Calculated properties

As2BaSn2 in R-3m / rev-vdW-DF2 / density: 5.85 g/cm³ / energy above competing phases: -47 meV/atom / states at Fermi level: 0.02 per eV per atom
HoTe2Tl in R-3m / r²SCAN+rVV10 / density: 7.70 g/cm³ / energy above competing phases: -51 meV/atom [measured: density = 7.48 g/cm³ (α-NaFeO2 type, X-ray density)]
CsHf4N5 in R-3m / r²SCAN+rVV10 / density: 11.17 g/cm³ / cohesive energy: 6.86 eV/atom / states at Fermi level: 0.17 per eV per atom
Ba2LaN2 in R-3m / r2SCAN meta-GGA / density: 5.29 g/cm³ / energy above competing phases: 23 meV/atom / cohesive energy: 4.46 eV/atom / states at Fermi level: 0.43 per eV per atom
triberyllium dinitride in Pn-3m / r2SCAN meta-GGA / density: 2.74 g/cm³ / cohesive energy: 5.09 eV/atom [measured: Be3N2 (α, Ia-3): density = 2.709 g/cm³ (pycnometric)]
AsLaZr in P4/nmm / r2SCAN meta-GGA / density: 6.71 g/cm³ / energy above competing phases: 89 meV/atom / cohesive energy: 5.30 eV/atom / states at Fermi level: 0.44 per eV per atom
Y6Ni23 in Fm-3m / r2SCAN meta-GGA / density: 7.83 g/cm³ / energy above competing phases: 49 meV/atom / cohesive energy: 4.82 eV/atom / states at Fermi level: 0.78 per eV per atom
Hf2N7Sc6 in P-3m1 / DFT (PBEsol) / density: 6.73 g/cm³ / energy above competing phases: 37 meV/atom / states at Fermi level: 0.20 per eV per atom
Cr2O5Ti in C2/c / r²SCAN+U / density: 4.72 g/cm³ / energy above competing phases: 55 meV/atom
Bi3LaO6 in Ia-3 / r2SCAN meta-GGA / density: 8.19 g/cm³ / energy above competing phases: 109 meV/atom / cohesive energy: 4.60 eV/atom
Ca8Y4Cu3O6N6 in Immm / r2SCAN meta-GGA / density: 4.46 g/cm³ / energy above competing phases: 67 meV/atom / cohesive energy: 5.45 eV/atom / states at Fermi level: 0.15 per eV per atom
MgTa2O6 in P-31m / r2SCAN meta-GGA / density: 7.63 g/cm³ / energy above competing phases: 92 meV/atom / cohesive energy: 6.90 eV/atom
Mg5O9Zn4 in P-3m1 / r2SCAN meta-GGA / density: 5.13 g/cm³ / energy above competing phases: 45 meV/atom / cohesive energy: 4.56 eV/atom
Co2F5 in C2/c / r²SCAN+U / density: 4.21 g/cm³
AgMoO8TeV in P-1 / r2SCAN meta-GGA / density: 4.66 g/cm³ / cohesive energy: 4.87 eV/atom
Cu5Sn2V in Pm / HSE06 hybrid DFT / density: 8.37 g/cm³ / energy above competing phases: 57 meV/atom
Ba2H2O2Pb4S5 in C2 / vdW-DF3-opt2 / density: 6.30 g/cm³ / energy above competing phases: 21 meV/atom
AlCuNb2Zn2 in C2/m / r2SCAN meta-GGA / density: 7.71 g/cm³ / energy above competing phases: 7 meV/atom / cohesive energy: 4.17 eV/atom / states at Fermi level: 0.41 per eV per atom
RaPdSi in P213 / DFT (PBEsol) / density: 7.89 g/cm³ / states at Fermi level: 0.24 per eV per atom
S4SiZn2 in I-42m / r2SCAN meta-GGA / density: 3.29 g/cm³ / energy above competing phases: 5 meV/atom / cohesive energy: 3.66 eV/atom
Al4Zn in R-3m / r2SCAN meta-GGA / density: 3.68 g/cm³ / energy above competing phases: 12 meV/atom / cohesive energy: 3.16 eV/atom / states at Fermi level: 0.32 per eV per atom
As4Rh6Sr in P-6m2 / r2SCAN meta-GGA / density: 9.58 g/cm³ / energy above competing phases: 15 meV/atom / cohesive energy: 4.85 eV/atom / states at Fermi level: 0.48 per eV per atom
delafossite CuO2Y in R-3m / r2SCAN meta-GGA / density: 5.00 g/cm³ / energy above competing phases: 21 meV/atom / cohesive energy: 6.00 eV/atom
BaBi2V4O16 in P-3 / r²SCAN+rVV10 / density: 4.87 g/cm³ / energy above competing phases: 170 meV/atom / cohesive energy: 5.25 eV/atom